Calculated properties

Si, C–Sn defect pair (Cᵢ–Sn_Si), charge -1, spin 1/2, about Cs symmetry, nucleus: Si with 1 C at 1.79 Å and 3 Si at 2.32 to 2.41 Å, 3.1 Å from the atom with the most spin by DD-PBE0 on HSE06 geometries (remark: probably depends on the cell's size; the isotropic part lacks core polarization) -> isotropic part of the ²⁹Si hyperfine tensor -52.5 MHz, b(²⁹Si) (A∥ = a + 2b) -0.60 MHz